First-principles data

compound & space group & case & method & remark & result \\
\hline
MnNi2Al & P4/mmm, tetragonal & - & EV93 & - & density of states within about 0.2 eV of the Fermi level 0.398 states/eV per atom; mean Fermi velocity 4.655 10⁵ m/s; spin polarisation near the Fermi level -24.19 %; largest spin moment on one atom 3.383 μB \\
Ti6PtIn & Pm-3 & at 3 GPa & rev-vdW-DF2 & - & density of states within about 0.2 eV of the Fermi level 1.190 states/eV per atom \\
WOs2Ni & P4/mmm, tetragonal & in the unit cell of WFe2Ni & PBEsol & - & density of states within about 0.2 eV of the Fermi level 0.385 states/eV per atom; mean Fermi velocity 6.829 10⁵ m/s; shear modulus (Hill average) 305.2 GPa; Young's modulus (Hill average) 799.2 GPa; elastic constant C11 1001 GPa; elastic constant C12 510.1 GPa \\
WMo2Te6 & C2/m & - & r2SCAN & doubtful: the average over energy may be far from the value at the Fermi level itself, and can even change the other way & density of states within about 0.2 eV of the Fermi level 0.551 states/eV per atom \\